Relaxed structures from a DFT study of these cases:
- C on O's site with added H near the interface of amorphous HfO2 on amorphous InGaZnO4
- C on O's site near the interface of amorphous HfO2 on amorphous InGaZnO4

They can include metastable forms and reference structures, such as a clean host or a free molecule. Learned potentials proposed many of the starting structures, and made any amorphous part.

A periodic cell (CGa20HHf40In20O159Zn20, charge +4, net moment 1 μB), relaxed in r2SCAN:
261
Lattice="11 0 0 0 11 0 0 0 26.3517" pbc="T T T"
O 7.831 1.01 0.084
O 6.048 8.389 0.116
In 1.75 9.334 0.201
O 5.194 0.091 0.44
O 4.366 5.718 0.462
Ga 0.943 4.398 0.698
O 3.431 8.245 0.722
In 9.486 2.23 0.843
O 10.426 5.649 0.902
Zn 5.255 2.052 0.976
O 0.203 8.037 1.087
Zn 6.99 7.503 1.587
O 7.605 9.806 1.567
O 7.192 5.43 1.706
In 4.834 9.595 1.812
In 9.743 9.687 1.781
O 0.804 10.364 1.797
In 1.929 1.098 1.898
O 1.951 5.5 1.886
Zn 7.266 0.633 2.034
O 0.919 2.974 2.027
O 3.72 2.174 2.186
Ga 9.022 5.526 2.237
O 6.699 2.454 2.309
O 8.791 7.493 2.265
Ga 0.655 6.808 2.394
In 3.623 6.714 2.482
O 9.261 0.872 2.568
O 9.265 3.672 2.621
O 5.418 7.812 2.811
Zn 2.939 3.795 2.859
O 3.232 10.469 2.869
Zn 6.232 4.222 2.971
O 1.907 7.888 3.181
O 4.518 4.873 3.44
O 5.903 10.931 3.353
O 10.48 5.959 3.587
Ga 1.567 9.693 3.561
Zn 4.25 0.974 3.719
In 0.128 3.892 3.802
O 10.351 9.412 3.826
Zn 8.188 2.515 3.88
O 1.236 0.699 4.067
In 9.177 7.678 4.42
O 7.685 6.04 4.53
In 10.201 0.451 4.566
O 2.017 4.109 4.567
O 3.711 6.854 4.832
In 5.853 7.261 4.791
Ga 6.863 10.447 4.828
O 6.769 3.357 5.003
O 7.353 8.728 5.072
O 8.172 0.765 5.193
O 10.18 2.693 5.184
O 3.753 1.82 5.369
O 2.034 9.499 5.427
In 3.702 4.82 5.531
Ga 7.286 4.878 5.916
Ga 2.97 8.033 6.003
In 2.039 0.706 6.073
Zn 5.437 2.213 6.076
O 5.963 0.129 6.294
O 5.646 5.675 6.304
C 10.041 7.542 6.436
O 10.971 10.857 6.471
O 4.712 8.497 6.639
Zn 0.419 8.929 6.711
Ga 10.645 3.053 6.942
H 7.501 8.154 7.027
Ga 7.749 1.023 7.069
O 1.832 7.4 7.288
Ga 4.86 10.165 7.423
O 0.091 4.736 7.492
O 8.285 4.919 7.475
O 1.029 1.964 7.595
O 3.368 4.573 7.573
Ga 9.78 6.052 7.627
O 6.468 2.272 7.703
Zn 5.439 7.002 7.734
O 3.137 10.77 7.686
O 9.197 2.191 7.766
O 7.302 7.735 7.889
Zn 1.771 5.606 8.046
O 8.466 10.614 8.008
In 10.398 0.413 8.438
O 0.588 9.531 8.801
In 7.811 3.447 8.962
O 5.713 10.425 9.015
Zn 2.01 2.293 9.172
Ga 2.36 10.025 9.216
Ga 4.226 4.541 9.279
O 4.644 6.475 9.338
In 7.55 9.289 9.277
Zn 5.481 1.401 9.433
O 10.223 6.661 9.373
O 3.927 2.686 9.554
Ga 10.88 8.331 10.045
O 3.588 8.887 9.958
O 6.105 4.468 10.056
O 2.449 5.413 10.077
O 2.115 0.464 10.284
O 7.149 1.945 10.296
O 10.083 0.917 10.405
O 9.003 3.949 10.643
Ga 3.111 7.157 10.574
O 9.243 9.037 10.575
Ga 9.633 5.668 10.809
In 6.232 6.492 10.825
O 1.317 2.764 10.937
O 6.412 8.645 10.927
Ga 4.887 9.81 11.03
O 1.354 7.885 11.09
O 5.022 0.635 11.27
In 8.32 0.669 11.39
Zn 0.62 0.54 11.562
In 3.36 1.818 11.565
Ga 1.697 4.414 11.604
O 8.178 6.458 11.587
Zn 6.755 3.328 11.742
O 0.016 5.218 11.918
O 4.424 6.731 11.959
O 3.451 3.894 12.16
In 9.892 3.215 12.464
In 8.628 8.449 12.557
O 0.186 9.885 12.56
O 4.257 9.415 12.744
O 7.917 2.166 12.914
Ga 4.371 5.197 12.96
Ga 1.01 8.277 12.975
O 7.976 10.472 13.001
O 6.155 4.588 13.129
O 10.746 1.498 13.184
O 2.611 0.966 13.305
O 10.357 7.431 13.383
O 1.988 6.643 13.483
Zn 5.518 8.306 13.539
O 1.117 3.862 13.591
Zn 7.77 5.796 13.751
O 7.201 7.618 13.783
O 9.363 4.584 13.995
Zn 10.251 10.679 13.981
Hf 0.213 5.676 14.148
Zn 3.215 10.256 14.095
Hf 1.392 2.07 14.441
Hf 7.392 0.964 14.614
O 1.816 8.824 14.725
O 4.234 5.483 14.782
O 5.635 2.264 15.02
Hf 2.964 7.102 15.293
O 4.676 8.209 15.33
Hf 5.684 4.233 15.413
O 8.928 10.868 15.383
O 0.627 0.295 15.511
O 7.344 5.224 15.697
O 6.039 10.84 15.73
O 8.387 2.346 15.752
O 2.86 2.614 15.803
O 0.071 2.79 15.923
O 1.642 5.581 15.88
O 10.192 6.003 15.927
O 3.283 10.702 16.006
Hf 9.174 4.257 16.209
Hf 4.442 1.234 16.395
Hf 9.975 1.147 16.564
Hf 1.281 9.725 16.711
Hf 5.802 9.041 16.789
O 7.482 8.058 16.94
O 2.354 7.834 17.136
O 10.764 8.266 17.139
O 5.39 4.304 17.349
Hf 1.74 3.455 17.375
Hf 0.57 6.428 17.465
O 10.878 4.333 17.658
O 10.455 10.615 17.838
O 5.057 7.404 17.914
O 5.735 1.485 18.009
O 8.301 4.628 17.982
Hf 6.754 6.132 18.134
Hf 9.016 8.78 18.14
O 3.582 2.127 18.2
O 9.413 2.01 18.314
O 2.245 10.228 18.345
O 1.22 2.022 18.593
O 2.116 5.153 18.556
O 5.085 9.914 18.55
O 7.922 10.447 18.569
Hf 3.52 8.476 19.013
Hf 5.244 3.281 19.167
O 8.115 7.2 19.2
Hf 9.814 3.823 19.332
O 10.58 6.102 19.336
Hf 9.628 0.437 19.658
Hf 2.589 0.8 19.675
O 5.859 5.31 19.719
O 1.644 7.763 19.693
Hf 6.278 0.182 19.816
O 9.949 8.926 19.989
O 6.854 2.527 20.121
O 4.574 1.265 20.386
Hf 1.386 5.749 20.382
O 0.491 0.185 20.583
O 8.625 4.813 20.581
O 2.977 9.909 20.62
O 4.126 3.844 20.742
O 0.436 4.01 20.721
O 4.256 7.601 20.681
O 9.665 2.22 20.78
Hf 9.251 6.726 20.924
O 8.075 0.174 20.955
Hf 0.782 9.122 21.031
O 2.272 1.969 21.362
O 5.961 9.903 21.446
Hf 4.672 5.725 21.574
Hf 7.524 3.543 21.731
O 0.156 7.027 21.76
Hf 0.382 2.218 21.858
O 7.863 7.813 21.891
O 2.548 5.94 21.997
Hf 4.111 2.312 22.278
O 6.491 5.194 22.342
Hf 4.145 9.208 22.262
Hf 7.902 9.775 22.418
O 2.063 8.686 22.606
O 10.038 9.563 22.574
O 3.999 0.21 22.832
O 6.148 2.398 22.849
O 8.948 5.676 22.912
O 4.141 4.278 23.145
O 5.08 7.37 23.145
O 8.676 2.916 23.264
O 0.621 0.813 23.456
O 0.388 3.391 23.512
Hf 1.511 6.959 23.453
Hf 7.234 6.722 23.579
O 8.5 0.129 24.028
O 7.256 8.751 24.133
O 3.291 2.156 24.275
Hf 9.718 4.402 24.332
Hf 10.398 10.436 24.374
O 6.107 0.277 24.524
Hf 7.282 1.97 24.549
O 3.905 9.273 24.54
O 0.067 6.038 24.607
O 2.934 6.316 24.735
Hf 4.11 0.264 24.852
O 0.585 8.648 24.876
Hf 1.198 2.078 25.009
O 5.788 5.783 25.012
Hf 4.026 4.275 25.078
O 8.422 6.33 25.33
Hf 4.513 7.449 25.323
O 5.599 3.032 25.68
O 8.296 3.528 25.654
Hf 7.232 10.018 25.774
O 10.749 0.855 25.91
O 10.793 3.39 25.947
Hf 10.124 7.291 25.874
O 9.274 9.282 25.927
O 2.302 3.695 25.989
O 2.373 0.426 26.083
Zn 6.991 4.832 26.236

A periodic cell (CGa20HHf40In20O159Zn20, charge +2, net moment 1 μB), relaxed in r2SCAN:
261
Lattice="11 0 0 0 11 0 0 0 26.3517" pbc="T T T"
O 7.824 1.045 0.045
O 6.044 8.399 0.143
In 1.797 9.354 0.163
O 4.52 5.652 0.399
O 5.173 0.086 0.461
Ga 0.975 4.41 0.715
In 9.45 2.259 0.796
O 3.432 8.221 0.752
O 10.487 5.697 0.925
Zn 5.269 2.04 0.966
O 0.284 8.073 1.093
O 7.626 9.793 1.548
O 7.225 5.509 1.729
Zn 7.032 7.635 1.685
In 1.947 1.132 1.807
In 4.805 9.581 1.837
In 9.716 9.698 1.781
O 0.765 10.417 1.77
Zn 7.26 0.635 2.032
O 1.947 5.514 1.958
O 0.968 3.01 2.062
In 3.825 6.511 2.138
O 3.727 2.178 2.187
Ga 9.047 5.562 2.207
O 6.661 2.492 2.329
O 8.875 7.521 2.296
Ga 0.654 6.806 2.367
O 9.272 0.929 2.532
O 9.281 3.711 2.62
Zn 6.179 4.274 2.85
Zn 2.92 3.75 2.942
O 5.375 7.79 2.88
O 3.167 10.481 2.865
O 1.801 7.931 3.329
O 5.84 10.911 3.358
O 4.496 4.864 3.456
Ga 1.449 9.849 3.518
O 10.495 5.976 3.602
Zn 4.235 0.977 3.709
Zn 8.095 2.593 3.8
In 0.136 3.94 3.809
O 10.36 9.505 3.881
O 1.234 0.776 4.086
In 10.167 0.621 4.476
In 9.222 7.683 4.456
O 2.011 4.07 4.651
O 7.697 6.162 4.692
Ga 6.895 10.485 4.772
In 5.824 7.395 4.917
O 7.463 8.799 4.916
O 6.796 3.389 5.055
O 3.711 6.808 5.064
Ga 2.222 7.731 5.134
O 8.164 0.835 5.164
O 10.19 2.763 5.205
O 3.774 1.83 5.379
O 1.846 9.493 5.446
In 3.714 4.781 5.584
Ga 7.257 4.913 5.954
In 2.07 0.71 6.075
Zn 5.484 2.218 6.053
O 0.95 6.753 6.13
O 6.001 0.169 6.262
O 5.605 5.618 6.39
C 10.712 7.276 6.359
Zn 0.017 9.209 6.41
O 10.854 0.064 6.453
O 5.083 8.491 6.632
Ga 10.665 2.909 6.959
Ga 7.742 0.978 7.053
Ga 4.906 10.131 7.346
O 8.262 5.076 7.55
O 1.112 1.933 7.628
O 3.351 4.494 7.645
Ga 9.911 6.009 7.618
O 3.175 10.723 7.641
O 6.496 2.267 7.712
Zn 5.113 6.984 7.743
O 9.188 2.131 7.791
O 0 4.52 7.752
O 8.467 10.518 7.964
H 7.561 6.557 8.241
Zn 1.681 4.923 8.436
In 10.368 0.345 8.503
O 7.021 7.257 8.665
O 0.615 9.464 8.715
In 7.841 3.426 8.953
O 5.727 10.399 8.964
Zn 2.069 2.142 9.24
Ga 2.389 9.978 9.172
Ga 4.329 4.443 9.294
In 7.5 9.238 9.257
Zn 5.521 1.333 9.439
O 4.448 6.368 9.37
O 10.21 6.663 9.379
O 3.974 2.625 9.592
O 3.597 8.825 9.941
O 6.139 4.472 10.015
Ga 10.87 8.345 10.035
O 2.312 5.35 10.224
O 2.154 0.386 10.282
O 7.176 1.924 10.295
O 10.108 0.908 10.435
O 9.231 9.056 10.54
Ga 3.07 7.096 10.633
O 8.946 3.95 10.679
In 6.258 6.562 10.677
Ga 9.614 5.665 10.836
O 1.389 2.681 10.992
O 6.408 8.713 11.004
O 1.339 7.906 11.078
Ga 4.838 9.774 11.085
O 5.052 0.586 11.289
In 8.326 0.647 11.407
Zn 0.672 0.584 11.612
In 3.43 1.789 11.629
O 8.162 6.47 11.597
Zn 6.811 3.35 11.723
Ga 1.688 4.325 11.748
O 4.474 6.713 11.935
O 10.966 5.144 11.951
O 3.507 3.858 12.193
In 9.828 3.216 12.536
In 8.607 8.444 12.551
O 0.182 9.904 12.556
O 4.168 9.357 12.765
O 7.905 2.147 12.919
Ga 4.444 5.187 12.94
Ga 1.014 8.306 12.979
O 8.02 10.464 13.024
O 6.199 4.554 13.141
O 10.746 1.523 13.208
O 2.577 0.943 13.31
O 1.981 6.662 13.441
O 10.358 7.442 13.365
Zn 5.499 8.276 13.523
O 1.155 3.876 13.628
Zn 7.745 5.813 13.79
O 7.199 7.637 13.813
O 9.348 4.603 14.031
Zn 10.247 10.695 13.988
Hf 0.203 5.703 14.164
Zn 3.254 10.274 14.164
Hf 1.41 2.066 14.503
Hf 7.387 0.956 14.65
O 1.815 8.834 14.726
O 4.246 5.492 14.754
O 5.626 2.245 15.066
Hf 2.968 7.121 15.27
O 4.686 8.211 15.326
Hf 5.669 4.22 15.427
O 8.933 10.868 15.404
O 0.632 0.294 15.52
O 8.389 2.351 15.742
O 7.326 5.218 15.728
O 6.052 10.813 15.718
O 2.856 2.595 15.845
O 1.629 5.646 15.834
O 0.054 2.777 15.93
O 10.179 6.009 15.937
O 3.309 10.723 16.052
Hf 9.182 4.251 16.234
Hf 4.501 1.243 16.527
Hf 9.967 1.147 16.591
Hf 1.292 9.725 16.727
Hf 5.832 9.024 16.784
O 7.515 8.047 16.924
O 2.391 7.848 17.129
O 10.796 8.255 17.137
O 5.353 4.261 17.34
Hf 1.759 3.349 17.489
Hf 0.593 6.409 17.463
O 10.881 4.331 17.657
O 10.471 10.601 17.838
O 5.085 7.397 17.907
O 5.841 1.459 18.025
O 8.303 4.607 17.995
Hf 6.757 6.105 18.141
Hf 9.035 8.755 18.142
O 9.328 1.994 18.314
O 3.457 2.262 18.258
O 2.239 10.256 18.353
O 5.091 9.92 18.514
O 2.113 5.138 18.555
O 7.956 10.407 18.562
O 1.015 1.982 18.67
Hf 3.543 8.491 19.006
Hf 5.208 3.204 19.143
O 8.121 7.178 19.192
Hf 9.834 3.8 19.33
O 10.596 6.109 19.332
Hf 6.306 0.251 19.739
Hf 9.661 0.437 19.651
Hf 2.547 0.837 19.676
O 5.849 5.279 19.692
O 1.668 7.762 19.679
O 9.982 8.89 19.984
O 6.838 2.493 20.145
O 4.551 1.273 20.366
Hf 1.402 5.761 20.382
O 0.5 0.169 20.614
O 8.659 4.8 20.583
O 2.99 9.916 20.608
O 0.444 4.029 20.733
O 4.274 7.596 20.654
O 9.672 2.219 20.786
O 4.146 3.838 20.767
O 8.102 0.176 20.922
Hf 9.276 6.733 20.913
Hf 0.802 9.117 21.034
O 2.267 1.992 21.374
O 5.974 9.933 21.439
Hf 4.699 5.715 21.562
Hf 7.525 3.535 21.712
O 0.189 7.032 21.757
O 7.889 7.854 21.845
Hf 0.381 2.243 21.864
O 2.572 5.933 21.994
Hf 4.176 9.223 22.238
Hf 4.119 2.333 22.288
O 6.542 5.222 22.267
Hf 7.882 9.801 22.396
O 2.091 8.691 22.604
O 10.057 9.569 22.57
O 4.012 0.214 22.831
O 6.152 2.401 22.847
O 9.004 5.726 22.892
O 5.083 7.418 23.103
O 4.185 4.295 23.177
O 8.667 2.975 23.291
O 0.622 0.836 23.446
Hf 1.564 6.962 23.448
O 0.38 3.417 23.52
Hf 7.286 6.74 23.543
O 8.506 0.151 23.997
O 7.269 8.76 24.137
O 3.262 2.147 24.265
Hf 10.39 10.463 24.348
Hf 9.699 4.466 24.36
O 6.113 0.288 24.538
Hf 7.273 2.009 24.567
O 0.122 6.057 24.618
O 3.913 9.273 24.579
O 2.98 6.335 24.733
Hf 4.122 0.265 24.842
O 5.938 5.837 24.837
O 0.612 8.676 24.866
Hf 1.192 2.12 24.982
Hf 4.054 4.324 25.133
O 8.524 6.338 25.309
Hf 4.617 7.417 25.285
O 5.595 3.016 25.666
O 8.268 3.6 25.686
Hf 7.239 10.027 25.788
O 10.757 0.903 25.892
Hf 10.186 7.335 25.861
O 9.303 9.301 25.913
O 10.796 3.439 25.965
O 2.318 3.694 26.007
O 2.377 0.431 26.086
Zn 6.93 4.949 26.245

A periodic cell (CGa20HHf40In20O159Zn20, charge +3), relaxed in r2SCAN:
261
Lattice="11 0 0 0 11 0 0 0 26.3517" pbc="T T T"
O 7.812 1.054 0.043
O 6.02 8.437 0.113
In 1.886 9.339 0.091
O 4.496 5.658 0.425
O 5.176 0.101 0.485
Ga 0.993 4.426 0.741
In 9.442 2.268 0.769
O 3.42 8.164 0.904
Zn 5.283 2.043 0.969
O 10.527 5.695 0.951
O 0.317 8.096 1.101
Zn 6.993 7.531 1.535
O 7.667 9.793 1.554
O 7.208 5.443 1.677
In 9.777 9.807 1.686
In 1.958 1.162 1.795
In 4.844 9.561 1.839
O 0.821 10.407 1.784
Zn 7.282 0.625 2.034
O 1.931 5.535 2.034
O 0.983 3.039 2.105
Ga 9.035 5.519 2.113
O 8.849 7.466 2.083
O 3.741 2.189 2.19
In 3.846 6.467 2.227
O 6.694 2.462 2.358
Ga 0.67 6.863 2.413
O 9.33 0.916 2.485
O 9.288 3.724 2.646
Zn 6.179 4.242 2.812
O 5.463 7.762 2.858
O 3.236 10.502 2.87
Zn 2.875 3.72 2.975
O 5.862 10.902 3.353
O 4.509 4.751 3.463
O 1.719 7.985 3.469
Ga 1.563 9.888 3.485
Zn 4.283 1.009 3.699
O 10.451 6.088 3.661
Zn 8.076 2.638 3.847
In 0.119 4.022 3.823
O 10.241 9.487 3.954
O 1.247 0.777 4.067
In 9.021 7.734 4.171
In 10.175 0.698 4.436
O 1.975 4.106 4.697
O 7.693 6.173 4.664
O 3.726 6.735 4.794
Ga 6.896 10.504 4.775
In 5.806 7.393 4.91
O 7.417 8.803 5.016
O 8.158 0.858 5.148
O 6.794 3.416 5.107
O 10.189 2.795 5.199
Ga 2.466 7.885 5.195
O 3.786 1.88 5.363
O 1.93 9.587 5.435
In 3.752 4.737 5.553
Ga 7.268 4.951 5.967
Zn 10.929 9.216 5.978
In 2.089 0.737 6.072
Zn 5.485 2.213 6.09
O 5.986 0.149 6.262
O 10.838 0.038 6.385
O 5.613 5.692 6.373
O 1.215 6.882 6.415
C 0.033 7.313 6.522
O 4.772 8.467 6.554
Ga 10.678 2.892 6.958
Ga 7.756 0.968 7.054
Ga 4.869 10.115 7.332
O 8.321 5.11 7.525
O 1.107 1.894 7.623
O 3.413 4.466 7.609
O 6.514 2.25 7.724
O 0.075 4.507 7.715
Ga 9.983 5.986 7.657
O 3.172 10.772 7.668
O 9.203 2.115 7.777
Zn 5.087 7.029 7.759
O 8.468 10.491 7.935
H 7.552 6.614 8.209
In 10.392 0.264 8.45
Zn 1.754 4.875 8.453
O 6.984 7.302 8.612
O 0.625 9.45 8.758
O 5.728 10.364 8.927
In 7.882 3.402 8.957
Zn 2.082 2.111 9.236
Ga 4.422 4.403 9.237
Ga 2.388 9.971 9.18
In 7.508 9.253 9.281
Zn 5.539 1.298 9.445
O 4.451 6.323 9.367
O 10.212 6.683 9.385
O 3.996 2.617 9.577
O 3.602 8.797 9.918
O 6.201 4.47 9.969
Ga 10.882 8.368 10.088
O 2.254 5.385 10.229
O 2.178 0.377 10.3
O 7.193 1.906 10.302
O 10.132 0.872 10.377
Ga 3.062 7.081 10.639
O 9.223 9.054 10.561
O 8.985 3.942 10.664
In 6.258 6.56 10.669
Ga 9.618 5.668 10.842
O 1.395 2.685 10.968
O 6.395 8.703 11.002
O 1.35 7.912 11.112
Ga 4.821 9.752 11.092
O 5.043 0.563 11.269
In 8.383 0.645 11.41
Zn 0.672 0.574 11.593
In 3.435 1.788 11.627
O 8.159 6.472 11.583
Zn 6.825 3.327 11.726
Ga 1.68 4.326 11.738
O 4.476 6.702 11.928
O 10.96 5.153 11.965
O 3.503 3.859 12.174
O 0.173 9.895 12.549
In 9.842 3.225 12.552
In 8.602 8.44 12.573
O 4.147 9.336 12.764
O 7.928 2.142 12.917
Ga 4.444 5.175 12.934
Ga 1.013 8.303 13
O 8.01 10.462 13.017
O 6.201 4.54 13.125
O 10.753 1.51 13.182
O 2.59 0.946 13.314
O 10.354 7.439 13.382
O 1.979 6.651 13.459
Zn 5.482 8.255 13.52
O 1.145 3.864 13.62
Zn 7.738 5.801 13.799
O 7.185 7.62 13.812
O 9.341 4.603 14.042
Zn 10.253 10.693 13.987
Hf 0.201 5.696 14.175
Zn 3.252 10.269 14.164
Hf 1.412 2.057 14.502
Hf 7.386 0.946 14.644
O 4.249 5.483 14.748
O 1.812 8.826 14.735
O 5.622 2.235 15.06
Hf 2.967 7.104 15.277
O 4.68 8.204 15.327
Hf 5.664 4.208 15.429
O 8.933 10.862 15.397
O 0.628 0.29 15.514
O 8.384 2.344 15.74
O 7.319 5.208 15.737
O 6.052 10.806 15.719
O 2.853 2.591 15.845
O 1.629 5.627 15.849
O 0.048 2.775 15.927
O 10.177 5.997 15.949
O 3.305 10.72 16.047
Hf 9.176 4.242 16.244
Hf 4.497 1.234 16.522
Hf 9.962 1.143 16.588
Hf 1.281 9.717 16.721
Hf 5.835 9.016 16.778
O 7.511 8.024 16.927
O 2.386 7.838 17.134
O 10.791 8.245 17.142
O 5.343 4.254 17.341
Hf 1.752 3.345 17.489
Hf 0.586 6.399 17.472
O 10.872 4.318 17.672
O 10.467 10.592 17.831
O 5.078 7.384 17.905
O 5.838 1.458 18.027
O 8.294 4.599 18.008
Hf 6.753 6.097 18.141
Hf 9.028 8.742 18.141
O 9.32 1.987 18.311
O 3.452 2.254 18.259
O 2.237 10.246 18.342
O 5.083 9.911 18.504
O 2.105 5.129 18.569
O 7.949 10.393 18.551
O 1.011 1.968 18.663
Hf 3.536 8.476 18.981
Hf 5.2 3.195 19.139
O 8.107 7.171 19.201
Hf 9.82 3.789 19.341
O 10.584 6.105 19.344
Hf 9.666 0.429 19.643
Hf 6.307 0.248 19.725
Hf 2.538 0.831 19.663
O 5.843 5.26 19.7
O 1.666 7.751 19.681
O 9.973 8.878 19.989
O 6.828 2.505 20.156
O 4.544 1.261 20.377
Hf 1.383 5.754 20.389
O 0.507 0.153 20.608
O 8.66 4.801 20.609
O 2.984 9.902 20.582
O 0.438 4.019 20.744
O 4.281 7.587 20.652
O 9.692 2.196 20.775
O 4.134 3.828 20.772
O 8.098 0.177 20.906
Hf 9.256 6.744 20.924
Hf 0.802 9.108 21.024
O 2.263 1.97 21.382
O 5.97 9.936 21.418
Hf 4.665 5.692 21.546
Hf 7.469 3.586 21.715
O 0.175 7.035 21.769
Hf 0.377 2.239 21.869
O 7.857 7.858 21.853
O 2.558 5.942 21.999
Hf 4.171 9.217 22.171
Hf 4.105 2.315 22.293
O 6.498 5.276 22.289
Hf 7.88 9.807 22.382
O 2.091 8.698 22.605
O 10.04 9.581 22.562
O 3.998 0.154 22.879
O 6.131 2.402 22.859
O 8.971 5.752 22.921
O 4.162 4.287 23.173
O 5.013 7.545 23.203
O 8.643 3.003 23.258
O 0.628 0.839 23.463
O 0.362 3.418 23.528
Hf 1.541 6.975 23.452
Hf 7.27 6.776 23.588
O 8.504 0.187 23.986
O 7.322 8.787 24.146
O 3.267 2.152 24.279
Hf 9.7 4.475 24.348
Hf 10.39 10.462 24.334
O 6.094 0.274 24.544
Hf 7.288 1.987 24.534
O 0.098 6.071 24.632
O 5.896 5.862 24.845
O 2.938 6.306 24.753
Hf 4.1 0.272 24.883
O 0.591 8.673 24.864
O 3.664 9.298 24.885
Hf 1.182 2.124 25.003
Hf 4.031 4.327 25.129
O 8.503 6.361 25.35
Hf 4.539 7.409 25.353
O 5.608 3.055 25.691
O 8.283 3.584 25.666
Hf 7.246 10.045 25.79
O 10.733 0.901 25.903
Hf 10.177 7.346 25.894
O 9.315 9.33 25.908
O 10.804 3.452 25.986
O 2.32 3.691 26.035
O 2.347 0.507 26.114
Zn 6.863 4.858 26.198
